Within MACE-MPA-0 (machine-learned potential), ordered Ga0.2Al0.8P0.4Sb0.4As0.2 (C2, monoclinic) is found to have a ΔH_f of -0.34 eV/atom.
Within GGA-PBEsol, ordered Fe5Co6Al0.5In0.5 (C2/m, monoclinic) is found to have a ΔH_f of -0.05 eV/atom.